Relaxed structures from a DFT study of Ga on Zn's site next to a vacancy of In in InGaZnO4 (P2/m)

They can include metastable forms and reference structures, such as a clean host or a free molecule. Learned potentials proposed many of the starting structures, and made any amorphous part.

A periodic cell (Ga25In23O96Zn23, charge +1, net moment 1 μB), relaxed in HSE06:
167
Lattice="-6.6269 -7.6318 8.5523 -6.6422 7.5823 -8.6074 -3.3892 -9.5682 -8.6349" pbc="T T T"
O -9.944 -1.929 -14.959
Ga -8.345 -2.929 -14.714
O -13.341 -5.803 -12.829
O -8.363 -2.972 -12.776
O -10.017 -0.07 -12.778
O -10 -5.775 -12.666
O -11.644 -2.918 -12.705
O -8.322 2.796 -12.677
In -11.682 -4.835 -11.697
In -10.008 -1.989 -11.669
In -6.697 -1.98 -11.676
In -8.332 0.887 -11.653
In -8.393 -4.872 -11.549
O -11.746 -6.737 -10.667
O -6.717 -3.896 -10.652
O -8.362 -1.038 -10.673
O -8.518 -6.674 -10.482
O -10.043 -3.856 -10.527
Zn -11.69 -6.739 -8.689
Ga -5.039 -6.718 -8.736
Zn -6.696 -3.851 -8.659
Zn -8.331 -1.006 -8.685
Zn -9.974 1.838 -8.669
Ga -8.377 -6.726 -8.623
Ga -10.031 -3.866 -8.59
Ga -5.026 -1.009 -8.628
Ga -6.679 1.856 -8.618
Ga -8.315 4.687 -8.568
O -13.415 -7.748 -8.421
O -6.66 -7.657 -8.426
O -4.983 -4.868 -8.367
O -8.407 -4.825 -8.374
O -10.056 -1.979 -8.39
O -6.698 3.725 -8.396
O -9.982 -7.673 -8.283
O -11.632 -4.796 -8.296
O -6.618 -1.921 -8.305
O -8.262 0.926 -8.3
O -13.378 -9.65 -6.474
O -6.739 -9.591 -6.489
O -15.064 -6.789 -6.522
O -8.376 -6.761 -6.491
O -10.05 -3.881 -6.451
O -3.438 -3.876 -6.47
O -11.709 -1.022 -6.454
O -11.619 -6.695 -6.363
O -4.958 -6.671 -6.404
O -13.271 -3.825 -6.351
O -6.579 -3.815 -6.361
O -5.038 -1.01 -6.445
O -6.686 1.843 -6.441
O -8.332 4.678 -6.424
O -9.97 -9.568 -6.349
O -8.239 -0.96 -6.323
O -9.9 1.872 -6.326
O -4.917 4.764 -6.333
Ga -8.343 -10.527 -6.181
Ga -9.998 -7.677 -6.196
Ga -11.657 -4.807 -6.181
Zn -4.965 0.935 -6.187
Zn -11.673 -10.557 -6.078
Zn -5.033 -10.526 -6.084
Zn -13.333 -7.705 -6.119
Zn -6.681 -7.671 -6.063
Ga -3.366 -7.652 -6.071
Zn -8.33 -4.807 -6.109
Ga -5.004 -4.802 -6.074
Zn -9.982 -1.934 -6.089
Ga -6.629 -1.928 -6.114
Ga -8.278 0.92 -6.112
Zn -3.349 -1.933 -6.016
Zn -6.628 3.769 -6.004
O -13.316 -13.218 -4.348
O -9.996 -7.676 -4.252
O -8.339 -10.523 -4.234
O -11.663 -4.811 -4.241
O -5.006 -4.823 -4.174
O -6.629 -1.937 -4.176
O -5.121 0.844 -4.17
O -8.276 0.932 -4.17
O -9.997 -13.381 -4.102
O -11.646 -10.563 -4.09
O -13.312 -7.691 -4.131
O -6.633 -7.644 -4.094
O -8.29 -4.785 -4.124
O -9.956 -1.91 -4.104
O -11.63 0.941 -4.068
O -3.315 -1.936 -4.045
In -11.658 -6.729 -3.164
In -9.984 -3.842 -3.156
In -8.339 -12.424 -3.12
In -9.995 -9.574 -3.129
In -6.678 -9.565 -3.099
In -8.329 -6.71 -3.145
In -13.304 -3.866 -3.124
In -6.666 -3.847 -3.075
In -11.643 -0.991 -3.103
In -8.301 -0.979 -3.089
In -9.954 1.866 -3.08
In -11.624 -12.448 -3.014
In -5.014 -6.711 -3.022
In -3.336 -3.85 -3.041
In -4.956 -1.01 -2.953
In -1.728 -0.979 -2.926
In -6.639 1.914 -2.94
O -10.009 -5.768 -2.17
O -6.71 -11.474 -2.098
O -8.359 -8.613 -2.119
O -3.359 -5.764 -2.051
O -11.651 -2.919 -2.124
O -6.658 -0.047 -2.052
O -11.566 -14.287 -2.022
O -8.322 -14.315 -1.961
O -9.962 -11.456 -1.97
O -11.649 -8.619 -2.009
O -5.018 -8.618 -1.953
O -13.283 -5.782 -2.002
O -6.686 -5.758 -1.972
O -5.021 -2.954 -2.041
O -8.326 -2.897 -1.988
O -9.966 -0.037 -1.972
O -1.667 -2.916 -1.906
O -3.352 -0.192 -1.859
Zn -9.984 -5.761 -0.238
Zn -6.684 -11.458 -0.116
Zn -8.334 -8.637 -0.145
Zn -11.643 -2.895 -0.15
Ga -8.304 -2.89 -0.058
Zn -4.981 -2.885 -0.054
Zn -13.271 -0.068 -0.085
Zn -6.65 -0.036 -0.059
Ga -8.368 -14.335 -0.029
Ga -10.002 -11.493 -0.032
Ga -5.031 -8.606 -0.008
Ga -6.658 -5.74 -0.043
Ga -9.974 -0.053 -0.034
Ga -3.323 -0.038 0.003
O -10.053 -9.613 0.149
O -10.041 -15.231 0.188
O -8.394 -12.458 0.185
O -11.67 -6.744 0.163
O -5.061 -6.725 0.159
O -6.711 -3.868 0.154
O -8.369 -1.021 0.161
O -6.631 -9.525 0.279
O -8.294 -6.663 0.255
O -9.917 -3.845 0.252
O -3.278 -3.809 0.336
O -11.567 -0.973 0.272
O -1.696 -1.012 0.251
O -4.946 -0.943 0.35
O -6.683 -5.755 2.094
O -8.326 -2.911 2.098
O -8.271 -8.562 2.213
Ga -8.288 -6.683 2.267
O -9.88 -5.7 2.336
Ga -9.931 -3.83 2.268
O -4.915 -2.851 2.275
Zn -8.336 -12.419 2.498
Ga -6.66 -9.531 2.463
Ga -3.298 -3.821 2.473
Zn -4.989 -6.673 2.555
Zn -6.635 -3.829 2.557
O -8.126 -6.77 4.282
O -6.697 -9.512 4.405
In -6.613 -5.69 5.619
O -6.675 -7.64 6.528

A periodic cell (Ga25In23O96Zn23, charge -1, net moment 1 μB), relaxed in HSE06:
167
Lattice="-6.6269 -7.6318 8.5523 -6.6422 7.5823 -8.6074 -3.3892 -9.5682 -8.6349" pbc="T T T"
O -9.955 -1.928 -14.957
Ga -8.35 -2.928 -14.73
O -13.347 -5.804 -12.827
O -8.376 -2.927 -12.801
O -10.02 -0.066 -12.782
O -10.017 -5.789 -12.692
O -11.657 -2.92 -12.706
O -8.317 2.802 -12.68
In -8.307 -4.919 -11.68
In -11.672 -4.839 -11.701
In -10 -2.001 -11.681
In -6.7 -1.987 -11.683
In -8.333 0.89 -11.665
O -11.754 -6.742 -10.668
O -8.364 -1.027 -10.676
O -10.011 -3.879 -10.564
O -6.721 -3.867 -10.641
O -8.552 -6.653 -10.474
Ga -13.359 -9.615 -8.66
Zn -11.685 -6.741 -8.69
Ga -5.036 -6.711 -8.745
Zn -6.702 -3.851 -8.681
Zn -8.334 -1.011 -8.692
Ga -8.38 -6.719 -8.629
Ga -10.016 -3.88 -8.638
Ga -11.664 -1.035 -8.619
Ga -5.036 -1.005 -8.621
Ga -6.685 1.856 -8.615
O -13.419 -7.735 -8.427
O -6.661 -7.651 -8.436
O -10.046 -2 -8.406
O -6.723 3.728 -8.415
O -9.98 -7.67 -8.271
O -4.999 -4.869 -8.317
O -11.612 -4.801 -8.311
O -8.403 -4.826 -8.345
O -6.628 -1.922 -8.287
O -8.268 0.92 -8.302
O -13.376 -9.641 -6.483
O -6.744 -9.578 -6.478
O -15.058 -6.787 -6.511
O -8.375 -6.76 -6.477
O -3.433 -3.885 -6.467
O -11.7 -1.035 -6.472
O -6.688 1.84 -6.451
O -11.614 -6.694 -6.357
O -4.974 -6.674 -6.373
O -10.051 -3.883 -6.433
O -13.264 -3.847 -6.375
O -5.043 -1 -6.448
O -8.341 4.682 -6.421
O -4.946 4.77 -6.38
O -9.963 -9.561 -6.342
O -6.59 -3.809 -6.335
O -8.25 -0.959 -6.315
O -9.897 1.879 -6.337
Ga -8.34 -10.522 -6.17
Ga -9.993 -7.675 -6.172
Ga -11.646 -4.808 -6.159
Zn -4.939 0.956 -6.191
Zn -11.674 -10.56 -6.074
Zn -5.038 -10.525 -6.091
Zn -13.334 -7.7 -6.11
Ga -3.369 -7.65 -6.087
Zn -8.336 -4.805 -6.086
Ga -5.008 -4.798 -6.081
Zn -9.985 -1.947 -6.068
Ga -6.633 -1.923 -6.112
Ga -8.279 0.921 -6.109
Zn -6.687 -7.667 -6.037
Zn -3.351 -1.939 -6.045
Zn -6.637 3.773 -6.03
O -13.319 -13.173 -4.33
O -8.34 -10.532 -4.226
O -9.992 -7.669 -4.228
O -11.657 -4.816 -4.219
O -5.007 -4.816 -4.173
O -13.302 -1.973 -4.225
O -6.631 -1.929 -4.173
O -5.127 0.85 -4.181
O -8.275 0.931 -4.17
O -9.99 -13.38 -4.147
O -11.637 -10.524 -4.101
O -13.302 -7.682 -4.124
O -6.648 -7.648 -4.068
O -8.299 -4.793 -4.094
O -9.954 -1.924 -4.084
O -3.334 -1.933 -4.075
O -11.59 0.919 -4.082
In -11.712 -12.503 -3.142
In -8.371 -12.45 -3.107
In -10.003 -9.59 -3.107
In -6.686 -9.578 -3.083
In -11.652 -6.725 -3.125
In -8.334 -6.714 -3.082
In -13.306 -3.85 -3.107
In -9.982 -3.846 -3.095
In -6.665 -3.848 -3.062
In -11.649 -0.993 -3.089
In -8.301 -0.979 -3.076
In -1.725 -0.876 -3.061
In -9.971 1.865 -3.073
In -5.012 -6.709 -3.022
In -3.326 -3.827 -3.049
In -4.949 -1.002 -2.96
In -6.64 1.921 -2.945
O -6.716 -11.497 -2.098
O -8.364 -8.637 -2.093
O -10.011 -5.772 -2.109
O -3.354 -5.752 -2.059
O -11.654 -2.916 -2.095
O -6.651 -0.038 -2.052
O -8.354 -14.345 -1.983
O -11.492 -14.246 -1.994
O -9.999 -11.479 -1.991
O -11.66 -8.618 -1.998
O -5.008 -8.626 -1.959
O -13.297 -5.777 -2
O -6.669 -5.756 -1.959
O -8.31 -2.886 -1.972
O -5.018 -2.945 -2.046
O -9.955 -0.037 -1.963
O -1.672 -2.866 -1.941
O -3.35 -0.217 -1.858
Ga -8.384 -14.345 -0.066
Ga -10.022 -11.507 -0.069
Zn -6.681 -11.477 -0.115
Zn -8.333 -8.628 -0.094
Zn -9.95 -5.742 -0.122
Zn -3.332 -5.74 -0.068
Zn -11.627 -2.899 -0.098
Zn -4.981 -2.879 -0.059
Zn -6.647 -0.03 -0.058
Ga -6.664 -5.755 -0.005
Ga -8.315 -2.895 -0.015
Ga -1.681 -2.875 -0.009
Ga -3.323 -0.034 -0.011
O -10.073 -9.631 0.14
O -5.044 -6.738 0.148
O -6.699 -3.866 0.147
O -10.049 -15.229 0.24
O -8.41 -12.469 0.164
O -11.687 -6.747 0.151
O -9.917 -3.815 0.248
O -8.36 -1.006 0.162
O -6.613 -9.547 0.259
O -8.267 -6.685 0.254
O -3.272 -3.803 0.312
O -11.569 -0.95 0.275
O -1.703 -1.004 0.275
O -4.944 -0.935 0.352
O -6.663 -5.754 2.068
O -8.314 -2.903 2.075
O -8.271 -8.6 2.163
O -9.87 -5.696 2.216
O -4.9 -2.841 2.259
Zn -8.337 -12.423 2.495
Ga -6.657 -9.544 2.456
Ga -8.263 -6.694 2.455
Ga -9.926 -3.809 2.467
Zn -6.626 -3.828 2.52
Ga -3.294 -3.817 2.479
Zn -4.99 -6.682 2.556
O -8.085 -6.798 4.291
In -6.705 -5.741 5.487
O -6.656 -7.652 6.539
Zn -6.635 -7.645 8.501

A periodic cell (Ga25In23O96Zn23, charge -2), relaxed in HSE06:
167
Lattice="-6.6269 -7.6318 8.5523 -6.6422 7.5823 -8.6074 -3.3892 -9.5682 -8.6349" pbc="T T T"
O -9.949 -1.924 -14.94
Ga -8.345 -2.927 -14.717
O -13.342 -5.807 -12.825
O -8.37 -2.926 -12.789
O -10.016 -0.059 -12.773
O -10.003 -5.77 -12.708
O -11.652 -2.924 -12.701
O -8.321 2.807 -12.672
In -11.653 -4.859 -11.699
In -8.302 -4.93 -11.673
In -9.998 -2.002 -11.677
In -6.696 -1.986 -11.664
In -8.334 0.901 -11.641
O -11.707 -6.772 -10.698
O -8.369 -1.025 -10.67
O -10.01 -3.873 -10.558
O -6.716 -3.874 -10.634
O -8.583 -6.621 -10.441
Ga -13.358 -9.614 -8.656
Zn -11.662 -6.753 -8.73
Ga -5.033 -6.715 -8.745
Zn -13.313 -3.901 -8.72
Zn -6.702 -3.855 -8.672
Zn -8.34 -1.01 -8.681
Ga -8.387 -6.715 -8.615
Ga -10.019 -3.884 -8.636
Ga -11.666 -1.033 -8.618
Ga -5.037 -1 -8.587
Ga -6.683 1.853 -8.579
O -13.405 -7.732 -8.428
O -6.659 -7.65 -8.426
O -10.056 -2.005 -8.403
O -6.724 3.74 -8.417
O -4.991 -4.874 -8.32
O -11.608 -4.818 -8.312
O -8.407 -4.819 -8.321
O -6.638 -1.929 -8.302
O -8.286 0.922 -8.323
O -9.98 -7.675 -8.236
O -13.378 -9.631 -6.466
O -6.739 -9.575 -6.462
O -15.05 -6.787 -6.507
O -8.372 -6.758 -6.462
O -3.427 -3.891 -6.471
O -11.703 -1.029 -6.469
O -5.044 -1.021 -6.488
O -6.71 1.847 -6.488
O -4.967 -6.675 -6.367
O -10.06 -3.882 -6.423
O -13.26 -3.847 -6.372
O -6.586 -3.818 -6.351
O -9.912 1.889 -6.361
O -8.348 4.679 -6.42
O -4.941 4.774 -6.377
O -9.966 -9.561 -6.313
O -11.615 -6.693 -6.332
O -8.259 -0.96 -6.344
Ga -8.34 -10.519 -6.166
Ga -9.994 -7.675 -6.159
Zn -11.678 -10.566 -6.073
Zn -5.033 -10.528 -6.085
Zn -13.326 -7.695 -6.09
Ga -3.362 -7.647 -6.076
Ga -11.647 -4.814 -6.142
Zn -8.337 -4.8 -6.078
Ga -5.005 -4.798 -6.08
Zn -9.987 -1.945 -6.062
Ga -6.639 -1.924 -6.116
Zn -3.35 -1.936 -6.055
Ga -8.29 0.922 -6.111
Zn -6.683 -7.664 -6.029
Zn -4.97 0.938 -6.002
Zn -6.636 3.771 -6.038
O -13.31 -13.16 -4.33
O -8.334 -10.53 -4.216
O -9.991 -7.665 -4.211
O -11.66 -4.816 -4.202
O -5.006 -4.812 -4.175
O -13.298 -1.974 -4.22
O -6.679 -1.967 -4.198
O -8.336 0.914 -4.194
O -9.983 -13.381 -4.143
O -11.636 -10.524 -4.094
O -13.303 -7.677 -4.103
O -6.645 -7.645 -4.06
O -8.303 -4.795 -4.088
O -9.961 -1.928 -4.08
O -3.311 -1.931 -4.094
O -5.185 0.816 -4.133
O -11.588 0.922 -4.08
In -11.706 -12.503 -3.139
In -8.36 -12.452 -3.108
In -10.002 -9.588 -3.099
In -6.679 -9.582 -3.08
In -11.653 -6.724 -3.09
In -8.333 -6.708 -3.07
In -13.308 -3.848 -3.091
In -9.982 -3.846 -3.08
In -6.665 -3.827 -3.064
In -11.647 -0.992 -3.086
In -8.297 -0.976 -3.082
In -1.731 -0.867 -3.056
In -9.953 1.858 -3.07
In -5.011 -6.699 -3.019
In -3.335 -3.799 -3.048
In -4.953 -0.906 -3.042
In -6.559 1.871 -3.028
O -6.701 -11.506 -2.097
O -8.355 -8.638 -2.09
O -10.007 -5.769 -2.09
O -3.364 -5.73 -2.057
O -11.655 -2.91 -2.085
O -5.024 -2.887 -2.082
O -11.485 -14.25 -1.993
O -8.342 -14.347 -1.98
O -9.99 -11.485 -1.991
O -11.655 -8.627 -1.985
O -5.006 -8.621 -1.959
O -13.303 -5.767 -1.985
O -6.665 -5.742 -1.96
O -8.321 -2.888 -1.961
O -6.698 -0.064 -2.014
O -9.966 -0.044 -1.952
O -1.669 -2.86 -1.937
O -3.335 -0.262 -1.826
Ga -8.373 -14.346 -0.062
Ga -10.015 -11.509 -0.069
Zn -8.329 -8.627 -0.091
Zn -9.974 -5.754 -0.082
Zn -3.34 -5.725 -0.062
Zn -11.626 -2.896 -0.089
Zn -4.983 -2.848 -0.105
Zn -6.653 -0.031 -0.06
Ga -6.666 -5.747 -0.006
Ga -8.318 -2.896 -0.011
Ga -1.682 -2.869 -0.007
Ga -3.32 -0.038 0.001
O -10.061 -9.637 0.132
O -11.695 -6.75 0.134
O -5.05 -6.737 0.143
O -6.69 -3.855 0.143
O -10.041 -15.228 0.243
O -8.402 -12.471 0.165
O -8.263 -6.683 0.247
O -8.371 -1.01 0.2
O -6.609 -9.554 0.257
O -9.918 -3.814 0.255
O -3.286 -3.78 0.3
O -1.69 -1 0.301
O -11.568 -0.944 0.288
O -4.947 -0.926 0.385
O -6.667 -5.749 2.065
O -8.312 -2.914 2.083
O -8.264 -8.596 2.156
O -9.881 -5.707 2.203
O -4.901 -2.837 2.278
Zn -8.334 -12.422 2.507
Ga -6.656 -9.542 2.465
Ga -8.273 -6.69 2.456
Ga -9.928 -3.823 2.472
Zn -6.62 -3.825 2.521
Ga -3.301 -3.812 2.48
Zn -4.995 -6.676 2.56
O -8.06 -6.8 4.287
In -6.694 -5.741 5.489
O -6.654 -7.651 6.545
Zn -6.631 -7.644 8.505
